Computed values

- monoclinic CoPt2Ni3 intermetallic (#8): HISS calculated band gap 0.00 eV
- monoclinic PtNiZn3 intermetallic (#15), (001) facet, 8.6 Å thick film: vdW-DF3-opt2 work function φ 5.02 eV
- monoclinic lanthanum bismuth oxide (LaBiO4) (#15): HSE06 hybrid DFT volume 14.7 Å^3/atom
- alpha-Mg2C3(001) surface, 7.4 Å thick film: DFT-LDA VBM depth below vacuum 4.03 eV